AM05 predicts that Mg on the In site (next to 12 In) in cubic YIn7 (#225) (1 in 28) has a density of states within about 0.4 eV of the Fermi level of 0.474 states/eV per atom.

GGA-PBEsol predicts that monoclinic Y2Pt6P (#12) has a density of states within about 0.4 eV of the Fermi level of 0.374 states/eV per atom, a shear modulus (Hill average) of 60.94 GPa, a Young's modulus (Hill average) of 165.0 GPa and a Poisson's ratio (Hill average) of 0.354.

vdW-DF-cx gives a neutral Mg-on-Pd antisite defect in tetragonal Mg5Pd (#123) (24-atom cell) a density of states within about 0.4 eV of the Fermi level of 0.385 states/eV per atom.

DFT-LDA gives CdPbAsSb (Cm) a density of states within about 0.4 eV of the Fermi level of 0.173 states/eV per atom.

BEEF-vdW gives Co2PtNi6 (C2/m) a density of states within about 0.4 eV of the Fermi level of 1.278 states/eV per atom, a spin polarisation near the Fermi level of -68.05 % and a largest spin moment on one atom of 1.750 μB.

r²SCAN predicts that As on the S site in tetragonal NiRh2S4 (#141) (1 in 16) has a density of states within about 0.4 eV of the Fermi level of 0.554 states/eV per atom.

r²SCAN gives a neutral vacancy on the P sublattice (9-fold site) in hexagonal CrNiP (#189) (27-atom cell) a density of states within about 0.4 eV of the Fermi level of 0.574 states/eV per atom, a spin polarisation near the Fermi level of 37.75 %, a net spin moment of the cell of 28.74 μB and a largest spin moment on one atom of 3.396 μB.

DFT-LDA predicts that cubic Co2FeGe (#221) has a density of states within about 0.4 eV of the Fermi level of 1.079 states/eV per atom and a largest spin moment on one atom of 2.778 μB.

r²SCAN gives a neutral vacancy on the Pt sublattice (site 3 of 3) in orthorhombic Pt5Ag3 (#65) (32-atom cell) a density of states within about 0.4 eV of the Fermi level of 0.760 states/eV per atom.

r²SCAN predicts that Cd on the Ga site (site 1 of 2) in triclinic GaAl2N2As (#1) (1 in 8) has a density of states within about 0.4 eV of the Fermi level of 0.055 states/eV per atom.

GGA-PBEsol gives tetragonal CoIn5 (#140) a density of states within about 0.4 eV of the Fermi level of 0.525 states/eV per atom.

optPBE-vdW gives In on the Mg site (4-fold site) in β′-Mg9Si5 (1 in 18) a density of states within about 0.4 eV of the Fermi level of 0.215 states/eV per atom.

rVV10 predicts that Na substituting for Pt in 1T-PtSe2 (P-3m1) (1 in 18) has a density of states within about 0.4 eV of the Fermi level of 0.296 states/eV per atom.

HISS predicts that Pt on the Sn site in cubic Nb3Sn (1 in 8) has a density of states within about 0.4 eV of the Fermi level of 0.820 states/eV per atom.

rMS-RPBEl gives a neutral Sc-on-Se antisite defect (next to 1 Ca and 5 Sc) in tetragonal CaScSe2 (#129) (32-atom cell) a density of states within about 0.4 eV of the Fermi level of 0.443 states/eV per atom.

MS1 gives Na substituting for Pt in PtTe2 (P-3m1) (1 in 9) a density of states within about 0.4 eV of the Fermi level of 0.448 states/eV per atom.